First-principles data

rev-vdW-DF2 predicts that breakdown of Ir(CH2CHCH2)3* into Ir(CH2CHCH2)2* and CH2CHCH2* on an Ir(211) surface carrying a preadsorbed H layer of 5.5 atoms per nm² (in-plane cell area 1.82 nm²) (remark: this method missed its lab check on clean surfaces' barriers) has an activation energy (Ea) relative to the adsorbed reactant state of 0.27 eV and a change in transition-state energy from the clean surface, with both energies relative to the gas of 1.96 eV.
optB88-vdW//rev-vdW-DF2 gives splitting of CCCO* into co-products C2* and CO* on the (100) face of rhodium (remark: the same calculation in rev-vdW-DF2 missed its lab check) an activation energy (Ea) relative to the adsorbed reactant state of 0.60 eV.
optB88-vdW//rev-vdW-DF2 gives the reaction CH3C(O)CHC(CH2)O* → CH3C(O)CHCCH2* + O* on Si-terminated IrSi(011) (axes b < a < c) precovered with 15.3 Si per nm² (1.57 nm² cell) (remark: the same calculation in rev-vdW-DF2 missed its lab check on clean surfaces' barriers; the surface itself rearranges; an adsorbed state may be short-lived; the barrier may be too high, as the path starts above the reactants' lowest state; the layer is metastable) an activation energy (Ea) relative to the adsorbed reactant state of 1.08 eV.
RPBE//rev-vdW-DF2 gives the reaction TaCp(NH)(CO)2* → TaCp(CO)2* + NH* on N-terminated ε-TaN(10-11) (remark: the barrier may be far too high, as the path may not begin at the reactant's lowest pose; only an estimate, as no saddle converged) an activation energy (Ea) relative to the adsorbed reactant state of 0.72 eV.
optB88-vdW//rev-vdW-DF2 gives the reaction SiH3N(CH3)2* → N(CH3)2* + SiH3* on Si-terminated TaSi2(10-12) precovered with 3.9 N(CH3)2 per nm² (in-plane cell area 1.53 nm²) (remark: the same calculation in rev-vdW-DF2 missed its lab check on clean surfaces' barriers; an adsorbed state may be short-lived; it may split as it lands; the barrier may be far too high, as the path may not begin at the reactant's lowest pose; the layer rearranges into a higher form than its reference, and a lower one may exist; a lower path, on which other bonds change too, may exist) an activation energy (Ea) relative to the adsorbed reactant state of 1.32 eV.
rev-vdW-DF2 predicts that the reaction Ni(tmeda)* → Ni(CH3N(CH2)CH2CH2N(CH3)CH3)* + H* on Al-terminated NiAl(100) (tmeda: tetramethylethylenediamine) (remark: this method missed its lab check; the barrier may be too low, as DFT didn't follow the whole path) has an activation energy (Ea) relative to the adsorbed reactant state of 1.21 eV.
r2SCAN+rVV10//rev-vdW-DF2 predicts that the reaction Co(EtCp)2* → Co(EtCp)* + (EtCp)* on Si-terminated CoSi2(111) precovered with 6.1 Co per nm² (1.49 nm² cell) (remark: the same calculation in rev-vdW-DF2 missed its lab check on clean surfaces' barriers; may include the slab's own magnetism; the path may rise further; only an estimate, as no saddle converged) has an activation energy (Ea) relative to the adsorbed reactant state of 1.12 eV.
rev-vdW-DF2 predicts that the reaction AlI3* → AlI2* + I* on Al/Ir-terminated IrAl(110) precovered with 15.6 Ir per nm² (1.02 nm² cell) (remark: this method missed its lab check on clean surfaces' barriers; a bond is so stretched that an adsorbate may be little more than its pieces; an adsorbed state may be short-lived; it may split as it lands) has an activation energy (Ea) relative to the adsorbed reactant state of 0.29 eV.